DFT results

A surface Mo atom (bonded to 10 Mo, and to O of the adsorbate; 0.1 Å above the adsorbate-free surface's top heavy atom; one of 3 alike) beside reacted MoO2Cl2 (split into ClMo (on Mo), 2 × O (on Mo) and Cl (on Mo)) on bare Mo(110) surface (0.89 nm⁻² coverage) was studied in RPBE ΔSCF on r2SCAN+rVV10 geometries (remark: its lab check passed, but had no case like this; other products may be lower), where its Mo 3d5/2 binding energy (referenced to the Fermi level, calibrated to one measured line) equals 227.95 eV and its ΔE$_{B}$(Mo 3d5/2) relative to the substrate line equals 0.05 eV.